Ga$_3$PAs$_2$ (P3m1)
functional: PET-MAD-S 1.6 (machine-learned potential)
average volume per atom: 22 Å³ per atom